{"compound": "amorphous oxide with a metal composition of In:Ga:Zn = 1:3:2", "system": "Zn atom (bonded to 4 O; 3.59 Å from the defect) at an O vacancy holding one H (charge -1; as H on metal; the missing O was bonded to 3 Ga; nearest metals Ga at 1.6 Å, Ga at 1.8 Å, Ga at 2.1 Å, Ga at 3.4 Å and Ga at 3.6 Å)", "method": "HSE06 on r2SCAN geometries", "remark": "such values missed their lab check; a learned potential made the glass; metals trap two of the electrons, and in HSE06 such forms are almost never as stable as charge +1; the sign means little, as η is near 1", "QCC C_Q for Zn-67 [MHz]": -27.4}